Cd3ZnSe4 [P-43m], Dy on Cd's site, in the growth that favours it most by r²SCAN+rVV10 with HSE06 band edges -> formation energy ΔE<sub>f</sub> with the Fermi level at the center of the bandgap 0.54 eV
tetragonal Ba<sub>2</sub>ScO<sub>3</sub>F [I4mm, no. 107], Ba vacancy (VBa), site 2a at 0 0 0 by HSE06 hybrid DFT -> acceptor ionization energy (-/0) 0.62 eV, E<sub>c</sub> − ε(-/0) 4.42 eV, ε(2-/-) − E<sub>v</sub> 0.65 eV, E<sub>c</sub> − ε(2-/-) 4.39 eV
tetragonal Na<sub>2</sub>Li(NH<sub>2</sub>)<sub>3</sub> [P4<sub>2</sub>/m, no. 84], C at the N position (CN), site 8k at 0.2 0.72 0.34 by r²SCAN with HSE06 band edges -> no. of unpaired e⁻ (charge +1) 0.00, no. of unpaired e⁻ (charge 0) 1, no. of unpaired e⁻ (charge -1) 0.00
orthorhombic ScZr<sub>2</sub> (100) surface [Cmcm, no. 63], Zr-terminated, with Zr beneath by r2SCAN meta-GGA -> work function Φ 3.16 eV
HfZr5N5 [C2/m] by r2SCAN meta-GGA -> formation energy -1.79 eV per atom
orthorhombic Li<sub>2</sub>CoSiO<sub>4</sub> (210) surface [Pna2<sub>1</sub>, no. 33], terminated by 2 Li, with 2 O beneath by r²SCAN+U -> magnetization integrated within the sphere around each topmost Co atom 2.42 μ_B
Ag [Fm-3m], (110) surface, ending in Ag over Ag by r2SCAN meta-GGA -> surface energy σ 1.06 J m-2; vs observed: Ag (Fm-3m): mean surface energy 1.14 J/m² (crystal-vapor)
rhombohedral Sr<sub>4</sub>HfO<sub>6</sub> (11-20) surface [R-3c, no. 167], terminated by 2 Sr, with 2 O beneath, from the bulk band edges by r2SCAN meta-GGA -> EA -0.22 eV